Simulation summary

Crystal, Functional, Remark, log10 of an upper bound on the high-pressure-limit rate coefficient in cm³ molecule⁻¹ s⁻¹ at 100 °C, log10 of an upper bound on the high-pressure-limit rate coefficient in cm³ molecule⁻¹ s⁻¹ at 200 °C, log10 of an upper bound on the high-pressure-limit rate coefficient in cm³ molecule⁻¹ s⁻¹ at 300 °C, log10 of an upper bound on the high-pressure-limit rate coefficient in cm³ molecule⁻¹ s⁻¹ at 400 °C
gas-phase ligand exchange between Hf(CH3)3Cl and Al(CH3)3 to form Hf(CH3)4 and Al(CH3)2Cl, collision-limit rate theory on ωB97M-V//ωB97X-D3(BJ), "not checked against measurements; no saddle was found, and the real rate may be far lower", -15.6, -14.3, -13.4, -12.8